Task: estimate the a collision-limit estimate on CCSD(T)//PBE0-D3(BJ) result for the gas-phase reaction GaBr3(OH2) → GaBr3 + H2O (remark: not checked against measurements).
Answer: log₁₀ of the upper-bound high-pressure-limit rate coefficient in s⁻¹ at 200 °C 8.8, log₁₀ of the upper-bound high-pressure-limit rate coefficient in s⁻¹ at 300 °C 10.1 and log₁₀ of the upper-bound high-pressure-limit rate coefficient in s⁻¹ at 400 °C 11.0

Task: estimate the r²SCAN result for an In atom (bonded to 6 O; 3.71 Å from the defect) at interstitial H (charge -1; as a hydroxyl; nearest metals Ga at 2.3 Å, In at 2.7 Å, In at 2.7 Å, Zn at 3.1 Å and In at 3.2 Å) in non-crystalline In–Ga–Zn oxide with [In]:[Ga]:[Zn] = 3:1:2 (remark: such values missed their lab check, which had only other elements; a learned potential made the glass; metals trap two of the electrons, and in HSE06 such forms are almost never as stable as charge +1; includes a lasting rearrangement of the glass).
Answer: quadrupole coupling constant C_Q of ¹¹⁵In -76 MHz and asymmetry parameter of the nuclear quadrupole interaction 0.71

Q: What does r²SCAN with a full core hole give for an O atom (neighbours Ga at 2.06 Å (which has 5 O), Zn at 2.09 Å (5 O), In at 2.11 Å (6 O), In at 2.23 Å (6 O)) in non-crystalline In–Ga–Zn oxide with [In]:[Ga]:[Zn] = 2:1:1 (quenched configuration 2, free of defects, after an energy-lowering rearrangement, broadening width 1 eV, measured ZnO peak used as the energy calibration standard) (remark: such values missed their lab check; a learned potential made the glass)?
A: The O K-edge XANES onset energy at σ = 0.25 Mb is 531.85 eV, the spectral centroid Ec of the oxygen K-edge absorption in the range 528 to 548 eV is 538.36 eV, the oxygen K-edge absorption peak energy (1st of 3 peaks) is 535.2 eV, the E_peak (O K-edge XAS, 2nd of 3 peaks) is 537.3 eV and the photon energy at the 3rd of 3 O K-edge absorption maxima is 541.7 eV.

Q: What does RPBE-D3//r²SCAN+rVV10 give for SiH2Cl2 adsorbed on hydroxylated hexagonal La2O3(0001), with 10.0 OH per nm² (coverage 0.83 per nm², intact) (remark: not checked against measurements; partly dissociated, with a bond stretched by over 18%; one of several forms of this termination; the surface is metastable, as it has a lower form; at best metastable, as a reacted form is lower in r2SCAN+rVV10; a bond of the surface opens)?
A: The E_slab+ads − E_slab − E_ads,free is -1.75 eV.

Q: What does ωB97M-V//r²SCAN+rVV10 give for SiMe4 adsorbed on Si(110), with one H on each top Si atom (molecular adsorbate, areal density 0.80 nm⁻²) (remark: not checked against measurements)?
A: The E_slab+ads − E_slab − E_ads,free is -0.34 eV.

Q: What does PBE0-D3(BJ)//ωB97X-D3(BJ) give for H atom loss from gaseous CH₂ClCH₂Cl to form CH₂ClCHCl (parent molecule: 1,2-dichloroethane) (remark: not checked against measurements)?
A: The bond dissociation energy (BDE) at 0 K is 3.93 eV.

Q: What does r²SCAN+rVV10 give for the reaction N-H* + Ru(EtCp)(dmpd) → N-Ru(dmpd)* + EtCpH (Ru(EtCp)(dmpd) = (2,4-dimethylpentadienyl)(ethylcyclopentadienyl)ruthenium) at a full inhibitor layer of acetic acid (bound by AcOH + NH2* → C2H3O2* + NH3; 4.3 per nm²), less one molecule per cell, on amorphous Si₃N₄ with 4.3×10¹⁴ cm⁻² NH₂ and 4.3×10¹⁴ cm⁻² NH (1.16 nm² supercell) (remark: a spectator ligand has slipped on or left its metal; one patch of a glass that a learned potential made; the slab has a lower form)?
A: The r‡(H–C) for the reacting atoms is 1.54 Å, the r‡(Ru–N) for the reacting atoms is 2.03 Å, the r‡(N–H) for the reacting atoms is 2.34 Å, the minimum reacting Ru-C separation at the transition state among 5 is 2.12 Å and the longest reacting Ru–C distance at the TS (of 5) is 2.24 Å.

Q: What does HSE06-D3(BJ)//r²SCAN+rVV10 give for the reaction Cl* + H* → HCl(g) (recombinative desorption) at an adatom and the nearest rest atom (Ge-Cl and Ge-H) on Si(111)-2×2 with adatoms, otherwise clean (1.54 nm² surface cell) (remark: not checked against measurements; its electronic state is in doubt)?
A: The reaction energy to the adsorbed products, before desorption is 1.62 eV and the product desorption energy is 0.09 eV.

Q: What does HSE06-D3(BJ)//r²SCAN+rVV10 give for a neutral O atom on C's site in SiC (4H polytype, (000-1) face, H-covered) (0.98 nm² supercell) (remark: r2SCAN+rVV10 missed its lab check; a state is metallic, and so sensitive to the k-mesh; includes a rearrangement of the surface; its electronic state is in doubt)?
A: The segregation energy from the fifth atomic layer to the top atomic layer, with that site's H gone to the gas as ½ H2 (negative if favourable) is -1.29 eV.

Q: What does binary-encounter-Bethe (BEB) theory on Hartree-Fock orbitals with an ωB97M-V threshold give for gaseous RuCl2(CO)3 (name: tricarbonyldichlororuthenium) (remark: not checked against measurements; Hartree-Fock's electronic state may differ from DFT's)?
A: The Maxwellian electron-impact ionization rate coefficient at Te = 2 eV is 3.7e-16 m³/s, the Maxwellian electron-impact ionization rate coefficient at Te = 3 eV is 3.1e-15 m³/s, the Maxwellian electron-impact ionization rate coefficient at Te = 5 eV is 2.1e-14 m³/s and the Maxwellian electron-impact ionization rate coefficient at Te = 10 eV is 1.1e-13 m³/s.

Task: estimate the PBE0-D3(BJ)//ωB97X-D3(BJ) result for the gas-phase dissociative ionization e⁻ + Ta(NtBu)(OH) → Ta(OH) + NtBu⁺ (rearranged) + 2 e⁻ (remark: not checked against measurements).
Answer: Eth (thermochemical, 0 K) 12.00 eV

Q: What does ωB97M-V/SMD//B3LYP-D4 with no outer waters give for [In(C₂H₇O₇P₂)(H₂O)₄]²⁺(aq) (octahedral, singlet, ligand bound by 2 phosphoryl O, protonated at alcohol O and phosphoryl O ×3; ligand, in any protonation state: 1-hydroxyethane-1,1-diphosphonate)?
A: The intrinsic atomic orbital (IAO) charge of the In atom is 1.68 e, the intrinsic atomic orbital charge on the 1-hydroxyethane-1,1-diphosphonate ligand is -0.40 e, the average IAO charge per water ligand is 0.18 e and the charge of the most positive hydrogen atom in the intrinsic atomic orbital basis is 0.457 e.

Q: What does B3LYP-D4/C-PCM with no outer waters give for the [Pt(OH)₄(H₂O)₂] species in an aqueous medium (octahedral coordination, spin singlet)?
A: The harmonic frequency of the highest-energy normal mode is 3777 cm⁻¹.

Task: estimate the DD-PBE0 on r²SCAN geometries result for an extra Ga atom in OSG (SiCOH) with a CH3:Si ratio of 1:3 (+2 charge state, Fermi level at the middle of the gap, averaged over supercells using the most stable site in each) (remark: not checked against measurements; the glass is a bond-switching model).
Answer: E_sol (ref. free Ga atom) 0.91 eV

Q: What does HSE06 on r²SCAN geometries give for a Zn atom (neighbours O at 1.88, 1.88, 2.00 and 2.30 Å; H at 1.72 Å; nearest metal In at 3.16 Å; 1.72 Å from the defect) at interstitial H (charge 0; as H on metal; nearest metals Zn at 1.7 Å, In at 1.8 Å, Zn at 2.7 Å, Ga at 3.3 Å and In at 3.4 Å) in non-crystalline In–Ga–Zn oxide with [In]:[Ga]:[Zn] = 1:1:2 (remark: a learned potential made the glass; the structure isn't a minimum in HSE06; the isotropic part lacks core polarization; this form is never the stable one in HSE06)?
A: The isotropic value of the ⁶⁷Zn hyperfine A tensor is -61.4 MHz, the zinc-67 principal hyperfine parameter A of smallest magnitude is -43.5 MHz, the ⁶⁷Zn HFC tensor principal value of intermediate magnitude is -63.7 MHz and the principal ⁶⁷Zn hyperfine coupling constant of largest magnitude is -76.9 MHz.

Task: estimate the PBE0-D3(BJ)//ωB97X-D3(BJ) result for dissociative electron attachment to gas-phase CF₃CHFCHF₂ yielding CHF₂CHCF₃⁻ + F (parent molecule: 1,1,1,2,3,3-hexafluoropropane) (remark: not checked against measurements).
Answer: Eth (thermochemical, 0 K) 2.25 eV